Computed values

[BLYP] D022 TaPd₃ (I4/mmm, tetragonal), +0.5% equibiaxial strain in (110): density of states within about 0.2 eV of the Fermi energy = 0.397 states/eV per atom, average vF = 5.097 10⁵ m/s
[SCAN] Nb₆GaSn (Pm3̄, cubic), in the Nb₆GaGe lattice: density of states within about 0.2 eV of the Fermi energy = 1.397 states/eV per atom
[r2SCAN] Ag₂Cu₂Al (Imm2, orthorhombic), -3% strain applied along the [100] axis: density of states within about 0.2 eV of the Fermi energy = 0.256 states/eV per atom, axial stress under uniaxial loading (tensile positive) = -1.401 GPa
[PBEsol] Nb₈Tl (I4/mmm, tetragonal): density of states within about 0.2 eV of the Fermi energy = 1.026 states/eV per atom, shear modulus (VRH average) = 39.56 GPa, VRH Young's modulus = 110.2 GPa, C11 = 204.0 GPa, C12 = 172.7 GPa, C13 = 132.3 GPa
[mBEEF] cubic Laves phase lanthanum dialuminide (Fd3̄m, cubic): density of states within about 0.2 eV of the Fermi energy = 0.572 states/eV per atom
[HSEsol] Ag₄Au₅Mn (P2/m, monoclinic) (remark: not the ground state): density of states within about 0.2 eV of the Fermi energy = 0.269 states/eV per atom, spin polarization near EF = -10.75 %, largest on-site spin moment = 4.507 μ_B
[N12] Ba₃Ge₂Si₂ (Immm, orthorhombic): density of states within about 0.2 eV of the Fermi energy = 0.650 states/eV per atom
[r2SCAN] TiWN (P4/nmm, tetragonal): density of states within about 0.2 eV of the Fermi energy = 0.605 states/eV per atom, shear modulus (VRH average) = 135.3 GPa, VRH Young's modulus = 347.8 GPa, C11 = 435.2 GPa, C12 = 104.0 GPa, C13 = 219.9 GPa